Calculated properties

RPBE run on Ta at the Σ7 symmetric tilt grain boundary of bcc Mo with boundary plane (321) and tilt axis [1̄11], solute coverage of one atom per 0.93 nm² (remark: the same calculation in r2SCAN missed its lab check) finished: solute binding energy at the most stable site relative to a substitutional site in bulk Mo, negative if bound = -0.16 eV